Ti₃Y₅N₈ (011̄2) surface (R3̄m, rhombohedral) | the study of adsorption in HSE06+D4 (starting from r2SCAN's structures) (remark: on one of two sides that nearly tie) | ΔE_O* (HSE06+D4): -0.78 eV
Mn6FeSnN2 (P4/mmm) | r2SCAN meta-GGA | bulk elastic modulus: 125 GPa